Simulation summary

Zn3S2Se [P63mc, no. 186] / r2SCAN / mean atomic volume 20.6 Å³ per atom
MgBe5S4Te2 [P3m1, no. 156] / LDA (remark: doubtful: it includes the strain energy of another functional's geometry) / formation energy from the elements -0.85 eV atom⁻¹
CaCuIn2 [Cmcm] / PBEsol / lowest optical phonon frequency at Γ (imaginary shown as negative) 68.36 cm-1
ordered MgS0.2Se0.8 [R3m, no. 160] / optB88-vdW / electron band mass 0.21 m_e
AlSiS3 [C2/m, no. 12] / HSE06+D3(BJ) / hole conductivity effective mass (directional harmonic mean) 0.733 m_e / G_VRH 21.35 GPa / Hill Young's modulus EH 52.54 GPa / largest normal-mode wavenumber at the simulation cell's Brillouin-zone center 600.2 cm-1 / ν (Hill average) 0.230
barium hexafluoroiridate(IV) [R-3m, no. 166] / r2SCAN (remark: doubtful: the cells may be in different spin or electronic states, so their differences needn't come from the stated change) / lowest optical phonon frequency at Γ (imaginary shown as negative) -911.5 cm-1
francium cesium chloride FrCs3Cl4 [Cmmm, no. 65] / HSE06 / B0 13 GPa
hafnium arsenide Hf3As4 [I-43d, no. 220] / mBEEF / formation energy from the elements -0.83 eV atom⁻¹